Simulation summary

ScAlO3 [R3m]
functional: GW (G0W0 from PBE)
calculated band gap E_g: 4.81 eV

ZrCo6Ge3Si3 [P-6m2], -0.8% uniaxial strain along [1-100]
functional: LAK
calculated band gap E_g: 0.00 eV